Computed values

## trigonal Te in P3121, +3% shear strain between [1-100] and [0001]
PBE+D3(BJ) results
remark: doubtful
mean NN distance: 2.906 Å
shortest Te–neighbor distance in the first coordination shell: 2.905 Å
longest center-to-vertex distance in the Te coordination polyhedron: 2.907 Å

## CuPt2FeO4 in C2/m, ε_biax = +3% in the (010) plane, all other strains zero
DFT (PBE) results
mean NN distance: 1.984 Å
shortest Fe–neighbor distance in the first coordination shell: 1.933 Å
longest center-to-vertex distance in the Fe coordination polyhedron: 1.996 Å

## ordered Hf0.5Zr0.5O2 in P21, ε_biax = +1.6% in the (100) plane, all other strains zero
DFT (PBE) results
mean NN distance: 2.098 Å
shortest Hf–neighbor distance in the first coordination shell: 2.056 Å
longest center-to-vertex distance in the Hf coordination polyhedron: 2.341 Å

## ordered Zr0.5Ti0.5N in R-3m, with the lattice vectors of ZrMoN2
DFT (PBE) results
mean NN distance: 2.210 Å
average distance from the Ti site to its 6 nearest neighbors: 2.190 Å

## GeSSe in P2/m, with the lattice vectors of SnSSe
PBE+D3(BJ) results
mean NN distance: 2.559 Å
average distance from the Ge site to its 6 nearest neighbors: 2.580 Å

## Mo4Cr4CN7 in P3m1, ε_biax = +2% in the (0001) plane, all other strains zero
DFT (PBE) results
remark: doubtful
mean NN distance: 2.106 Å
shortest Cr–neighbor distance in the first coordination shell: 2.061 Å
longest center-to-vertex distance in the Cr coordination polyhedron: 2.092 Å

## Cr2MnSb3 in P-3m1, ε_biax = +1% in the (0001) plane, all other strains zero
DFT (PBEsol) results
mean NN distance: 2.700 Å
shortest Sb–neighbor distance in the first coordination shell: 2.690 Å
longest center-to-vertex distance in the Sb coordination polyhedron: 2.720 Å

## Zr4Ti3N7 in C2/m, ε_biax = +2% in the (001) plane, all other strains zero
DFT (PBEsol) results
mean NN distance: 2.198 Å
shortest Ti–neighbor distance in the first coordination shell: 2.141 Å
longest center-to-vertex distance in the Ti coordination polyhedron: 2.280 Å